Computed values

1. O12 Sc2 Se4 Sr1 [P-1]: HSE computed least direct gap 5.63 eV, computed band gap with spin-orbit coupling 5.63 eV
2. Nb1 O6 Pu1 Sr2 [C2/m]: HSE computed least direct gap 1.75 eV
3. K1 Na1 S3 Ti1 [Cmcm]: HSE computed least direct gap 2.30 eV, computed band gap with spin-orbit coupling 2.24 eV
4. N2 O1 Zr2 [C2/m]: HSE computed least direct gap 3.04 eV, computed band gap with spin-orbit coupling 2.81 eV